Simulation summary

Calculations on NH$_3$(ads) → NH$_2$(ads) + H(ads) on Mo(110) at a Br precoverage of 6.2 nm⁻² (1.12 nm² cell) with rev-vdW-DF2 (remark: not checked against measurements) yield a reaction energy E$_{rxn}$, non-interacting separate adsorbates of -0.60 eV.
With optB88-vdW//rev-vdW-DF2, we obtain for O$_3$(a) → O$_2$(a) + O(a) on the Rh(111) surface with a preadsorbed oxygen density of 6.0 atoms/nm² (1.01 nm² cell) (remark: not checked against measurements; an adsorbed state may be short-lived; it may split as it lands) a reaction energy E$_{rxn}$, non-interacting separate adsorbates of -2.05 eV.
Calculations on the reaction O-[C3H9Si]* + AlMe2(OiPr) → O-AlMe(OiPr)* + [C3H9Si]Me (AlMe2(OiPr) = isopropoxodimethylaluminium) at a full inhibitor layer of (dimethylamino)trimethylsilane (bound by SiMe3(NMe2) + H* → SiC3H9* + C2H7N; 2.7 per nm²), less one molecule per cell, on amorphous Al$_2$O$_3$ film surface with an areal OH density of 7.2/nm² (1.11 nm² cell) with rev-vdW-DF2//r2SCAN+rVV10 (remark: not checked against measurements; one patch of a glass that a learned potential made; the slab has a lower form) yield a reaction energy to the adsorbed products, relative to the separated reactants of -0.97 eV and an overall reaction energy, separated reactants to separated products of -0.59 eV.
Calculations on the etch step *WO2Cl + *Cl → WO2Cl2(g) (the W is an adatom, and takes Cl from the terrace) on W(110) with 0.9 Cl per nm² on its terrace (1.13 nm² cell) with RPBE//r2SCAN+rVV10 (remark: not checked against measurements) yield an overall reaction energy to the desorbed products of 3.17 eV, a reaction energy to the adsorbed products, before desorption of 1.01 eV and a product desorption energy of 2.16 eV.
With rev-vdW-DF2, we obtain for the reaction Ru(C6H6)(chd)* → Ru(cyclo[CCHCHCHCHCH])(chd)* + H* on Ru(0001) (chd: 1,3-cyclohexadiene) (remark: this method puts whole depositions too far uphill) a reaction energy E$_{rxn}$, non-interacting separate adsorbates of -2.48 eV.
With RPBE//r2SCAN+rVV10, we obtain for the reaction Ru(PhEt)(Et-chd) → C16H21Ru* + H* (by C-H scission; Ru(PhEt)(Et-chd) = (1-ethyl-1,4-cyclohexadiene)(ethylbenzene)ruthenium) on pristine Pt(111) (1.07 nm² cell) (remark: not checked against measurements; its electronic state is in doubt) an energy of the adsorbed products relative to the separated reactants, with surface annealing of 0.81 eV.
Calculations on surface decomposition of SiHCl$_3$* to SiHCl$_2$* + Cl* on the Si termination of tetragonal-phase WSi$_2$(112) with RPBE//rev-vdW-DF2 (remark: not checked against measurements) yield a reaction energy E$_{rxn}$, non-interacting separate adsorbates of -1.32 eV.
Calculations on the decomposition of *CH$_2$OH to *CH$_2$ and *OH over ScSi(010) terminated by both Sc and Si (lattice constants c < a < b) with rev-vdW-DF2 (remark: not checked against measurements; the program warned about an electronic state) yield a reaction energy E$_{rxn}$, non-interacting separate adsorbates of -1.26 eV.
Calculations on the reaction Ni(iPr-dad)* → Ni(CH3CH(CH3)NCHCHNC(CH3)CH3)* + H* on Ni(111) (iPr-dad: 1,4-diisopropyl-1,4-diazabutadiene) with rev-vdW-DF2 (remark: this method puts whole depositions too far uphill) yield a reaction energy E$_{rxn}$, non-interacting separate adsorbates of -0.03 eV.
With r2SCAN+rVV10, we obtain for the ligand transfer F* + BCl3 → Cl* + BFCl2, which hands Cl to a top Hf atom (originally bonded to 5 F and 3 O) on fluorinated monoclinic HfO$_2$($\bar{1}$11) surface at a F coverage of 18.3 nm⁻² (1.31 nm² cell) (remark: not checked against measurements; a surface atom is also pulled from its site; the product has a lower form; the starting site has a lower form; the surface is metastable, as it has a lower form) an overall reaction energy, separated reactants to separated products of 0.56 eV and a product desorption energy of 0.65 eV.
Calculations on Hf(NH)* → Hf* + NH* on the Hf/N-terminated HfN(100) surface with RPBE//rev-vdW-DF2 (remark: this method puts whole depositions too far uphill; the program warned about an electronic state) yield a reaction energy E$_{rxn}$, non-interacting separate adsorbates of 1.91 eV.
With rev-vdW-DF2, we obtain for the reaction Ni(CH3CH(CH2)CH3)Cl* → NiCl* + CH3CH(CH2)CH3* on Al/Ni-terminated NiAl(110) (remark: this method puts whole depositions too far uphill) a reaction energy E$_{rxn}$, non-interacting separate adsorbates of 0.48 eV.